| Formula | Symmetry | Theory | Result |
|---|---|---|---|
| ZnCdBe2Te4 | P3m1, no. 156 | SevenNet-0 (machine-learned potential) | elastic constant C44 11.66 GPa; ν_VRH 0.359; polycrystalline P-wave velocity 3.448 km/s; transverse sound velocity vt of the polycrystalline aggregate 1.616 km/s; Debye temperature ΘD from the average sound velocity 179.4 K |
| Ga2GeS | I-42d, no. 122 | mBJ | directional harmonic mean hole mass ⟨1/mh*⟩⁻¹ 0.389 m0 |
| ZnMg4O5 | I4/m, no. 87 | PBEsol | compression modulus 166 GPa |
| IrGeTe4 | P-1, no. 2 | HSE06 | calculated VBM–CBM gap 0.00 eV |